{"compound": "ZnSe/ZnS0.125Se0.75Te0.125 on ZnSe(001)", "method": "HSE06 + SOC", "CBO (ZnS0.125Se0.75Te0.125 relative to ZnSe) [eV]": 0.00270, "VBO (ZnSe relative to ZnS0.125Se0.75Te0.125) [eV]": -0.218, "computed band gap E_g of ZnSe [eV]": 2.32, "computed band gap E_g of ZnS0.125Se0.75Te0.125 [eV]": 2.11}
{"compound": "AgAlSe2(101) grown on InP(110)", "method": "r2SCAN+rVV10", "W_sep [J m-2]": 0.626, "shortest interatomic distance across the interface [Å]": 2.46, "dipole potential step across the interface [eV]": -0.113}
{"compound": "monolayer ZrSe3 stacked on monolayer MoSi2N4", "method": "HSE06 with r2SCAN's spin-orbit shift", "computed band gap E_g of MoSi2N4 [eV]": 2.40, "computed band gap E_g of ZrSe3 [eV]": 1.22}
{"compound": "Li(100) grown on Zr5Te6(11-20)", "method": "r2SCAN+rVV10", "W_sep [J m-2]": 1.26, "shortest interatomic distance across the interface [Å]": 2.57, "contact potential [eV]": -0.631}
{"compound": "PbTe(110) grown on tetragonal PbTiO3(100)", "method": "r2SCAN+rVV10", "W_sep [J m-2]": 0.575, "shortest interatomic distance across the interface [Å]": 2.46, "dipole potential step across the interface [eV]": 0.481}
{"compound": "HoTe(100) grown on NdSb(100)", "method": "r2SCAN+rVV10", "W_sep [J m-2]": 0.517, "shortest interatomic distance across the interface [Å]": 3.40, "contact potential [eV]": -0.601}
{"compound": "Fm-3m Cu(100) on Pnma YCuS2(100), fit 2", "method": "r2SCAN+rVV10", "shortest interatomic distance across the interface [Å]": 2.29, "dipole potential step across the interface [eV]": 0.388}
{"compound": "ErSb(100)/CaCO3(0001) stack", "method": "r2SCAN+rVV10 with HSE06 band edges", "remark": "this method failed a lab check: a barrier's change between two metals on one substrate; 4f levels left out", "Φ_Bn [eV]": 3.30, "Φ_Bp [eV]": 3.83}
{"compound": "AgGaTe2(110) on a Zn2SnO4(010) [spinel (110)] substrate", "method": "r2SCAN+rVV10 with HSE06 band edges", "VBO (AgGaTe2 relative to Zn2SnO4) [eV]": 2.16, "CBO (AgGaTe2 relative to Zn2SnO4) [eV]": 0.402}
{"compound": "InN(0001)A grown on BaNiF6(11-20)", "method": "r2SCAN+rVV10", "W_sep [J m-2]": 1.33, "shortest interatomic distance across the interface [Å]": 2.12}
{"compound": "scheelite-type HfGeO4", "method": "r2SCAN", "B_0 [GPa]": 238, "experimental value": "bulk modulus = 242 GPa"}
{"compound": "SiO2(101) [I-42d] on a Si(111) substrate", "method": "r2SCAN+rVV10 with HSE06 band edges", "VBO (SiO2 relative to Si) [eV]": -4.17, "CBO (SiO2 relative to Si) [eV]": 2.54, "experimental value": "the interface of SiO2 with Si: valence band offset = 4.9 eV (Si's edge is the higher, approximate, amorphous gate oxide on Si), conduction band offset = 3.2 eV (SiO2's edge is the higher, (111) face, degenerate n-type Si, steam-grown amorphous oxide, zero-field barrier, internal photoemission)"}